First-principles data

Gd2H2I3Br [P3m1] by r2SCAN+rVV10 -> magnetization M 0.00 Bohr magnetons per atom
intermetallic Au3Cd [I4/mmm, #139] by DFT-r2SCAN -> mean net atomic charge of Au from Bader analysis -0.23 e, mean net atomic charge of Cd from Bader analysis 0.69 e
Mg2Au9Zn3 [C222] by DFT-r2SCAN -> CIELAB lightness L* 90, colour parameter a* -1, CIELAB b* 3, C*_ab 3
Ca2AgSn2 [C2/m] by DFT-r2SCAN -> bulk modulus B 49 GPa
KMgPuBr6 [P-31c] by r2SCAN+rVV10 -> magnitude of m_s(Pu) with SOC 4.64 μ_B, total spin moment (SOC included) 4.86 μB per formula unit
intermetallic MgTiSn4 [I4/mcm, #140] by DFT-r2SCAN -> EFG V_zz (Mg) -1.60 ×10²¹ V/m², magnesium electric field gradient (EFG) asymmetry parameter 0.00, absolute value of eQV_zz/h at the magnesium nucleus 7.72 MHz, frequency of the uppermost Mg NQR line 2.32 MHz, EFG V_zz (Ti) 2.21 ×10²¹ V/m², titanium electric field gradient (EFG) asymmetry parameter 0.00
Ag2FeGeS4 [I-42m, #121] by DFT-r2SCAN -> E(VB) − E(VB−1) in the spin channel of the valence-band maximum 0.42 eV
C20H6F8N6O6 [P-1, #2] by DFT-HSE06 -> theoretical bandgap energy 5.23 eV